## Sr3InN3 in P63/m
r2SCANh results
calculated direct band gap: 1.31 eV
calculated SOC-corrected band gap: 1.18 eV
theoretical density: 4.90 g cm⁻³
energy relative to the most stable decomposition products: 76 meV per atom

## tetragonal calcium hafnate in No. 105
r2SCAN meta-GGA results
atomic volume: 12.8 A^3/atom